[r²SCAN with HSE06's shift] amorphous Zr44Hf25Ti25Ta6 oxide (remark: a learned potential made the glass): calculated Tauc band gap = 4.444 eV, refractive index at 633 nm = 2.207